crystal, space group, system, functional, result
rhombohedral CdTi₂C, #160, -, HSE06 hybrid DFT, density of states within about 0.2 eV of the Fermi level 0.389 states/eV per atom; mean Fermi velocity 4.490 10⁵ m/s
InAgSn8, C222, -, DFT (PBEsol), density of states within about 0.2 eV of the Fermi level 0.488 states/eV per atom
orthorhombic Mg₂CuAl, #38, -, HSE06 hybrid DFT, density of states within about 0.2 eV of the Fermi level 0.263 states/eV per atom; mean Fermi velocity 9.987 10⁵ m/s
cubic In₂AuAg, #225, -, DFT-LDA, density of states within about 0.2 eV of the Fermi level 0.388 states/eV per atom
V3Se2, I4/mmm, on the lattice of V3Te2, HSEsol, density of states within about 0.2 eV of the Fermi level 0.413 states/eV per atom
hexagonal SrSi₂, #194, -, DFT (PBEsol), "density of states within about 0.2 eV of the Fermi level 0.387 states/eV per atom; shear modulus (Hill average) 27.56 GPa; Young's modulus (Hill average) 71.56 GPa; Drude plasma energy (mean over directions) 4.720 eV; Drude plasma energy (in the basal plane) 5.184 eV; resistivity times mean free path, ρλ (mean over directions) 16.49 10⁻¹⁶ Ω m²"
trigonal Zr₆N, #162, -, DFT-LDA, density of states within about 0.2 eV of the Fermi level 0.912 states/eV per atom
MgZrRu4, F-43m, +1% biaxial strain in the (001) plane, r2SCAN meta-GGA, "density of states within about 0.2 eV of the Fermi level 1.069 states/eV per atom; energy relative to the unstrained cell 1.246 meV/atom; mean in-plane stress, positive in tension 1.283 GPa"
MgScAuPt, P4mm, on the lattice of MgScIrPt, rSCAN, density of states within about 0.2 eV of the Fermi level 0.391 states/eV per atom; mean Fermi velocity 7.747 10⁵ m/s
Sr4TeSI2, P2/m, -, HSE06 hybrid DFT, density of states within about 0.2 eV of the Fermi level 0.434 states/eV per atom
trigonal Cu₄SSeTe₂, #156, "(10-10) in-plane biaxial strain of +3%, no out-of-plane cell relaxation", SCAN+rVV10, density of states within about 0.2 eV of the Fermi level 0.771 states/eV per atom
monoclinic SrCu₂In₅, #12, -, r2SCAN meta-GGA, density of states within about 0.2 eV of the Fermi level 0.293 states/eV per atom
cubic Au₇Rh, #225, -, DFT (PBEsol), density of states within about 0.2 eV of the Fermi level 0.547 states/eV per atom
hexagonal Ta₃Ti₂CN₄, #187, -, WC, density of states within about 0.2 eV of the Fermi level 0.562 states/eV per atom; spin polarisation near the Fermi level 2.12 %; largest spin moment on one atom 0.042 μB
tetragonal TaHfW₃, #107, constrained to the TaNbW₃ lattice, r²SCAN+rVV10, density of states within about 0.2 eV of the Fermi level 0.783 states/eV per atom
tetragonal AuCoP, #129, -, HSE06 hybrid DFT, density of states within about 0.2 eV of the Fermi level 0.246 states/eV per atom